Computed values

DFT-r2SCAN run on Rh (No. 225), decohesion at a (111) layer of molybdenum atoms substituting for rhodium, 4.0 Mo atoms/nm² (1 per 4 primitive surface cells), charge-neutral supercell, cleaved between atomic layers 2.19 Å apart (remark: r2SCAN probably overstates the clean faces' magnetism) finished: rigid decohesion energy at an opening of 0.25 Å = 0.459 J/m², rigid decohesion energy at an opening of 0.45 Å = 1.146 J/m², rigid decohesion energy at an opening of 0.65 Å = 1.862 J/m², rigid decohesion energy at an opening of 0.9 Å = 2.661 J/m², rigid decohesion energy at an opening of 1.4 Å = 3.788 J/m², rigid decohesion energy at an opening of 2.2 Å = 4.598 J/m²
DFT-r2SCAN run on MoC (No. 187), cleavage along the (10-10) plane, WC-type lattice, fracture surfaces ending in C and Mo respectively, their top layers 1.68 Å apart in the bulk finished: rigid decohesion energy at an opening of 1.05 Å = 4.941 J/m², rigid decohesion energy at an opening of 1.4 Å = 6.165 J/m², rigid decohesion energy at an opening of 1.9 Å = 7.134 J/m², rigid decohesion energy at an opening of 2.6 Å = 7.570 J/m², rigid decohesion energy at an opening of 3.6 Å = 7.697 J/m², unrelaxed cleavage energy at full separation = 7.743 J/m²
DFT-r2SCAN run on Cu (No. 225), decohesion at a (100) layer of indium atoms substituting for copper, 3.92 In atoms/nm² (1 per 4 primitive surface cells), charge-neutral supercell, cleaved between atomic layers 1.79 Å apart finished: rigid decohesion energy at an opening of 2.2 Å = 2.670 J/m², unrelaxed cleavage energy at full separation = 2.957 J/m²
DFT-r2SCAN run on TiN (Fm-3m), cleavage through a sheet of Cu on Ti sites in the (100) plane, 2.79 Cu per nm² or 1 per 4 primitive cells of the plane, neutral cell, cut between atomic planes 2.12 Å apart, with Ti and N outermost on both sides finished: rigid decohesion energy at an opening of 0.25 Å = 0.432 J/m², rigid decohesion energy at an opening of 0.38 Å = 0.803 J/m², rigid decohesion energy at an opening of 0.45 Å = 1.009 J/m², rigid decohesion energy at an opening of 0.65 Å = 1.558 J/m², rigid decohesion energy at an opening of 0.9 Å = 2.118 J/m², rigid decohesion energy at an opening of 1.4 Å = 2.778 J/m²